When the 180-degree domain wall lying in (010) in ferroelectric Pca21 Hf0.5Zr0.5O2 (with the tetragonal pattern reversed and the polar layers shifted by half a cell, cations ordered in planes that alternate along c) is calculated with r²SCAN (remark: not checked against measurements), the change in polarization across the wall (with oxygen staying in its cation tetrahedron) is 103.7 μC/cm².
When the 180-degree domain wall lying in (010) in ferroelectric Pca21 HfO2 (with the tetragonal pattern reversed and the polar layers shifted by half a cell, at +1% biaxial strain across the polar axis) is calculated with GGA-PBEsol (remark: not checked against measurements), the change in polarization across the wall (with oxygen staying in its cation tetrahedron) is 102.0 μC/cm².